DFT results

formula, space group, experiment, theory, remark, result
tetragonal GaPtSi, "P4/nmm, no. 129", -, r²SCAN, "metallic, and in good metals electrons carry most of the heat", electronic thermal conductivity κe at 300 K estimated using the Wiedemann-Franz law 40 W/m·K; ratio of bulk to shear moduli (K/G) 6.77; longitudinal wave velocity 4.18 km s⁻¹; transverse speed of sound 1.47 km s⁻¹; average sound velocity 1.67 km s⁻¹; characteristic Debye temperature Θ 195 K; minimum lattice thermal conductivity κ_min 0.61 W/m·K
orthorhombic InPd3O6, "Cmmm, no. 65", -, r²SCAN, -, net magnetic moment μ 0.00 μ_B/atom
triclinic C12H12AgN3O5, "P-1, no. 2", -, r2SCAN+rVV10, -, avg. Bader charge (Ag) 0.70 e; avg. Bader charge (C) 0.34 e; avg. Bader charge (O) -0.79 e; avg. Bader charge (N) -0.53 e; avg. Bader charge (H) 0.07 e
orthorhombic Ni2Sr2GeN, "Immm, no. 71", -, r²SCAN, -, site-projected magnetic moment of Ni 0.36 μB; site-projected magnetic moment of Ge 0.04 μB; site-projected magnetic moment of N 0.21 μB
POCl2F, P21/c, -, r2SCAN+rVV10 shifted to the HSE06 gap, -, "n (λ = 589 nm, E at 42° to a) 1.61; RI at 589 nm (along b) 1.62; n (λ = 589 nm, E at 17° to c) 1.64"
tetragonal CuPd3Zr2, "P4mm, no. 99", -, r²SCAN, -, unscreened Drude plasma energy 4.01 eV; unscreened plasma energy (minimum over polarisation directions) 3.31 eV; energy of the lowest-lying plasmon 11.13 eV; solar absorptance αs (opaque) 51 %; visible light transmission (VLT) through a 10 nm film 30 %; width of the hyperbolic frequency range 0.00 eV
Li2GdScF8, I-4, -, HSE, -, calculated band-gap energy 8.83 eV
hexagonal GaY6Sb2, "P-62m, no. 189", -, r2SCAN+rVV10, -, atomic volume 27.7 A^3/atom
monoclinic IrEu2LiO6, "P2_1/c, no. 14", -, r²SCAN, -, small-sphere absorption in water over the 400–700 nm range 13 μm²/μm³; small-sphere absorption in water over the 700–1350 nm range 8.6 μm²/μm³
orthorhombic Cu5Pd6V, "Cmmm, no. 65", -, r²SCAN, -, B0 171 GPa
tetragonal GdBa2O3Br, "P4/nmm, no. 129", -, r²SCAN, -, Gd–O nearest-neighbor distance 2.18 angstrom; Ba–O nearest-neighbor distance 2.47 angstrom; Gd–Br nearest-neighbor distance 3.25 angstrom
monoclinic IBrCl5, "C2, no. 5", -, r2SCAN+rVV10, -, number of electrons in occupied 5p states per I atom 3.6; number of electrons in occupied 4p states per Br atom 4.9; DOS-weighted average of E − E_VBM over occupied Br 4p states -1.87 eV; number of electrons in occupied 3p states per Cl atom 5.3; DOS-weighted average of E − E_VBM over occupied Cl 3p states -2.39 eV
tetragonal Zr3Mg, "I4/mmm, no. 139", -, r²SCAN, -, small-sphere absorption in water over the 400–700 nm range 14 μm²/μm³; small-sphere absorption in water over the 700–1350 nm range 4.0 μm²/μm³
tetragonal TaZr8, "I4/mmm, no. 139", -, r²SCAN, -, interband ε2 at 0.5 eV 44; interband ε2 at 0.75 eV 35; interband ε2 at 1 eV 25; interband ε2 at 1.25 eV 26; interband ε2 at 1.5 eV 28; interband ε2 at 2 eV 17
hexagonal tungsten trioxide, "P6_3/mcm, no. 193", "WO3 (P21/c): electron mass 0.9 m_e (298 K, approximate value)", r²SCAN, -, average electron effective mass 0.40 m0
MgCdSe2, P-4m2, -, r2SCAN+rVV10, -, B0 52 GPa
orthorhombic Bi2YF11, "Ibam, no. 72", -, r²SCAN, -, "solar absorptance αs (opaque) 70 %; visible light transmission (VLT) through a 10 nm film 97 %; width of the hyperbolic frequency range 0.94 eV; mean ε2 over 800–2500 nm (interband only, no Drude term) 6.6"
tetragonal ordered Mg0.75Zn0.25Au, "P4/mmm, no. 123", -, r²SCAN, -, single-crystal elastic constant C11 115 GPa; single-crystal elastic constant C12 94.5 GPa; single-crystal elastic constant C13 92.1 GPa; single-crystal elastic constant C33 117 GPa; single-crystal elastic constant C44 54.7 GPa; single-crystal elastic constant C66 57.7 GPa
orthorhombic C22H14Br2N2, "Pnc2, no. 30", -, r2SCAN+rVV10, -, E_hull 289 meV per atom; cohesive energy 5.31 eV per atom; D_calc 1.76 g/cm³
monoclinic Al4P6S18, "C2, no. 5", -, r2SCAN+rVV10 shifted to the HSE06 gap, -, photon energy at which the direct absorption coefficient reaches 1 μm⁻¹ 3.47 eV; calculated absorption onset relative to the band gap 0.26 eV; photon energy at which the direct absorption coefficient reaches 10 μm⁻¹ 4.05 eV; α_direct at λ = 589 nm 0.00 per μm; η_max of an ideal 0.5 μm thick solar cell (direct transitions only) 1.6 %
monoclinic C12H12Cl2N2Pt, "C2/c, no. 15", -, r2SCAN+rVV10, -, Bader volume averaged over N sites 11.3 Å^3; Bader volume averaged over H sites 6.2 Å^3; Bader volume averaged over Pt sites 22.1 Å^3; Bader volume averaged over C sites 9.9 Å^3; Bader volume averaged over Cl sites 30.5 Å^3
tetragonal MnLi2SiS4, "I-4, no. 82", -, r²SCAN, -, calculated smallest direct gap 2.95 eV
TlCuF4, I4/mcm, -, r²SCAN, -, calculated band-gap energy 0.00 eV
cubic strontium germanate, "Pm-3m, no. 221", -, r²SCAN, -, Ge–O nearest-neighbor distance 1.90 angstrom; Sr–O nearest-neighbor distance 2.69 angstrom